Calculated properties

LuMoO4I (C2/m) by r2SCAN (remark: doubtful) => orientationally averaged effective hole mass (harmonic average) 0.773 m_e
TeW3 (No. 223) by PET-OMAD-S (machine-learned potential) => GH 80.43 GPa, Young's modulus (Voigt–Reuss–Hill average) 216.9 GPa, second-order elastic constant C11 403.9 GPa, second-order elastic constant C12 156.4 GPa, second-order elastic constant C44 59.86 GPa, ν_VRH 0.349